Crystal, Space group, Functional, Result
cubic SnPdNiHf, F4̄3m, r2SCAN, ε2^inter(3 eV) 14; ε2^inter(5 eV) 14
CuZnAl, Imm2, r2SCAN, ε2^inter(0.5 eV) 74; ε2^inter(0.75 eV) 100; ε2^inter(1 eV) 79; ε2^inter(1.25 eV) 40; ε2^inter(1.5 eV) 28; ε2^inter(2 eV) 23
cubic Pt₂Co₂O₇, Fd3̄m, r2SCAN+U, ε2^inter(3 eV) 0.61; ε2^inter(5 eV) 12
monoclinic ScY₂LaS₄, P2/m, r2SCAN, ε2^inter(3 eV) 1.6; ε2^inter(5 eV) 4.4
rhombohedral Fe₃Mo₂Ge, R3̄m, r2SCAN, ε2^inter(3 eV) 21; ε2^inter(5 eV) 9.7
Sr2Pd3CuSn4, P-4m2, r2SCAN, ε2^inter(0.5 eV) 72; ε2^inter(0.75 eV) 39; ε2^inter(1 eV) 25; ε2^inter(1.25 eV) 24; ε2^inter(1.5 eV) 20; ε2^inter(2 eV) 8.6
YThAl6, P-6m2, r2SCAN, ε2^inter(3 eV) 15; ε2^inter(5 eV) 8.7
orthorhombic Sn₄PtRhCa₂, Amm2, r2SCAN, ε2^inter(0.5 eV) 39; ε2^inter(0.75 eV) 26; ε2^inter(1 eV) 23; ε2^inter(1.25 eV) 21; ε2^inter(1.5 eV) 17; ε2^inter(2 eV) 16
orthorhombic RhScSi₃, Cmmm, r2SCAN, ε2^inter(3 eV) 15; ε2^inter(5 eV) 11
tetragonal ZnVHf₂, P4/mmm, r2SCAN, ε2^inter(0.5 eV) 65; ε2^inter(0.75 eV) 43; ε2^inter(1 eV) 30; ε2^inter(1.25 eV) 21; ε2^inter(1.5 eV) 18; ε2^inter(2 eV) 21
Ag12Au3Ga, P4/mmm, r2SCAN, ε2^inter(3 eV) 2.3; ε2^inter(5 eV) 4.3
tetragonal Ag₈Sc, I4/mmm, r2SCAN, ε2^inter(3 eV) 7.3; ε2^inter(5 eV) 6.6
trigonal Cu₂YNaP₂, P3̄m1, r2SCAN, ε2^inter(0.5 eV) 0.28; ε2^inter(0.75 eV) 0.81; ε2^inter(1 eV) 0.83; ε2^inter(1.25 eV) 1.3; ε2^inter(1.5 eV) 4.9; ε2^inter(2 eV) 16
cubic AlZnPtRu, F4̄3m, r2SCAN, ε2^inter(3 eV) 9.9; ε2^inter(5 eV) 6.6
orthorhombic Zn₃Y₂Ge, Fmmm, r2SCAN, ε2^inter(0.5 eV) 54; ε2^inter(0.75 eV) 30; ε2^inter(1 eV) 17; ε2^inter(1.25 eV) 16; ε2^inter(1.5 eV) 24; ε2^inter(2 eV) 13
orthorhombic Ga₂Zn₅Y, Immm, r2SCAN, ε2^inter(0.5 eV) 60; ε2^inter(0.75 eV) 36; ε2^inter(1 eV) 34; ε2^inter(1.25 eV) 38; ε2^inter(1.5 eV) 33; ε2^inter(2 eV) 26